Computed values

Crystal; Symmetry; Theory; Ca-3d N(E_F) per eV per Ca atom; Pd-4d N(E_F) per eV per Pd atom; Au-5d N(E_F) per eV per Au atom; P-3p N(E_F) per eV per P atom
hexagonal Ca2PdAuP2; P-6m2; r2SCAN meta-GGA; 0.082; 0.20; 0.068; 0.23